oxygen ad-atom on a free-standing SnO sheet one layer thick by dielectric-dependent range-separated hybrid r2SCAN (remark: at one charge the adatom has sunk in, nearly as a split interstitial; such values missed their lab check) → transition level above valence band (0/-2) 3.37 eV, transition level below conduction band (0/-2) 2.25 eV, transition level relative to the vacuum level (0/-2) -3.68 eV
alpha-Al2O3 (R-3c), interstitial Fe, net spin 0 μB at charge +2 and 1 μB at charge +1, in a metastable form at charge +1 by hybrid DFT (HSE06) (remark: the spin is unsure; a lower electronic state was found) → transition level above valence band (+2/+1) 4.97 eV, transition level below conduction band (+2/+1) 3.15 eV
tetragonal MgZnSe2 (magnesium zinc selenide) (P-4m2, No. 115), substitutional As on the Se site, alloy with ordered site occupancies by DD-RSH-CAM (remark: this method missed its lab check) → transition level above valence band (0/-1) 1.63 eV, transition level below conduction band (0/-1) 2.12 eV
baddeleyite (zirconium oxide), substitutional Cu on the Zr site, net spin moment: 2 μB for charge +1, 1 μB for charge 0 by HISS (remark: the same atoms are lower as another defect; the host itself traps this carrier about as well; this method missed its lab check) → transition level above valence band (+1/0) 1.02 eV, transition level below conduction band (+1/0) 5.11 eV
BN (F-43m), interstitial Ag by hybrid DFT (HSE06) (remark: a lower state may be missing; not converged with the cell's size; less sure for a partly filled d or f shell; the host's gap may be too narrow; the guest may have taken a host atom's site; this method missed its lab check) → transition level above valence band (+2/+1) 0.90 eV, transition level below conduction band (+2/+1) 4.89 eV, transition level above valence band (+1/-1) 2.93 eV, transition level below conduction band (+1/-1) 2.86 eV
bixbyite indium sesquioxide (Ia-3, No. 206), substitutional Sn on the In site adjacent to an In monovacancy, 6-fold O-coordinated In site (mean distance 2.18 Å) and 6-fold O-coordinated In site (mean distance 2.19 Å), total magnetic moment 1 μB for q = +1 and 0 μB for q = 0 by DFT (r2SCAN) (remark: one charge is never the lowest (negative U); this method missed its lab check) → transition level above valence band (+1/0) 1.07 eV, transition level below conduction band (+1/0) 0.60 eV
substitutional defect Mg_Mo in an unsupported 2H-MoSe2 sheet one monolayer thick by r2SCAN+rVV10 (remark: such values missed their lab check) → transition level above valence band (-1/-2) 1.79 eV, transition level below conduction band (-1/-2) -0.22 eV, transition level relative to the vacuum level (-1/-2) -3.79 eV
hexagonal lanthanum(III) oxide (P-3m1, No. 164), substitutional Sr on the La site, net spin moment: 2 μB for charge +1, 1 μB for charge 0 by HISS (remark: the same atoms are lower as another defect; the host itself traps this carrier about as well; this method missed its lab check) → transition level above valence band (+1/0) 0.91 eV, transition level below conduction band (+1/0) 4.98 eV